First-principles data

monoclinic HfO2 [P21/c], C on O's site next to interstitial Li; r²SCAN; binding energy (positive if they attract) (C_O(0) + Li_i(+1) → C_O–Li_i(+1)): 0.36 eV; binding energy (positive if they attract) (C_O(-1) + Li_i(+1) → C_O–Li_i(0)): 0.66 eV; binding energy (positive if they attract) (C_O(-2) + Li_i(+1) → C_O–Li_i(-1)): 0.78 eV